{"formula": "Zr3PbC2 MAX phase", "case": "nonmagnetic calculation", "xc": "r²SCAN", "ρ_calc [g/cc]": 8.32, "cohesive energy per atom [eV atom⁻¹]": 6.74, "DOS at EF [per eV per atom]": 0.275}
{"formula": "Ga7B3", "sg": "P-1", "xc": "r²SCAN", "ρ_calc [g/cc]": 5.24, "decomposition energy ΔEd (compound minus competing phases) [meV per atom]": 75, "cohesive energy per atom [eV atom⁻¹]": 3.77, "DOS at EF [per eV per atom]": 0.19}